Calculations on the HN(CH<sub>3</sub>)<sub>2</sub> adsorbate on Ru(0001) with detailed balance with unit sticking on rev-vdW-DF2 (remark: this method missed its lab check on binding energies) yield a log10 k<sub>des</sub>(200 °C) in s⁻¹ of 2.8, a log10 k<sub>des</sub>(300 °C) in s⁻¹ of 5.2 and a log10 k<sub>des</sub>(400 °C) in s⁻¹ of 6.9. Calculations on ZrCp2Me2 adsorbed on α-cristobalite SiO2(101) with 4.9 single silanols per nm² (coverage 0.61 per nm², intact) with r2SCAN+rVV10 yield a net charge of the adsorbed species by Bader partitioning of 0.03 e and a change in vacuum level on adsorption of -0.04 eV.